PbNbS3 (space group Pm-3m, No. 221)
functional: PBEsol
lowest ω_opt(Γ) (< 0 if imaginary): -85.47 cm^-1